First-principles data

PBEsol gives O4SrV2 in Cmcm a formation energy of -2.47 eV per atom. PBEsol gives Co2NbRu in Amm2 a formation energy of -0.15 eV per atom. PBEsol predicts that CoV in P4/nmm has a formation energy of -0.09 eV per atom. HSE06 gives Fe2NNiPt in P4/mmm (remark: doubtful: it includes the strain energy of another functional's geometry) a formation energy of -0.26 eV per atom. optB88-vdW gives AgBaHfNaS4 in P-42c (remark: doubtful: it includes the strain energy of another functional's geometry) a formation energy of -1.67 eV per atom. vdW-DF-C09 gives CuRh4Sb3Sr2 in P-4m2 (remark: doubtful: it includes the strain energy of another functional's geometry) a formation energy of -0.54 eV per atom. TM predicts that Hg2Pb3S6Sn in P3m1 (remark: doubtful: it includes the strain energy of another functional's geometry) has a formation energy of -0.41 eV per atom. LDA predicts that C3MoTaTi in P3m1 (remark: doubtful: it includes the strain energy of another functional's geometry) has a formation energy of -0.56 eV per atom. r2SCAN predicts that As5Ga2InY2 in I4mm has a formation energy of -0.68 eV per atom. HSE06 predicts that TiHf2VO8 in C222 (remark: doubtful: it includes the strain energy of another functional's geometry) has a formation energy of -3.21 eV per atom. r2SCAN gives CrSbZr in Pnma a formation energy of -0.47 eV per atom. TM predicts that BeMg3N2O in P4/mmm has a formation energy of -1.38 eV per atom.